Calculated properties

BiInPb2 (No. 187) | r2SCAN+rVV10 | ΔHf 0.07 eV atom⁻¹
RuSe2Y3 (No. 71), (010) face | r²SCAN | surface energy 0.68 J/m²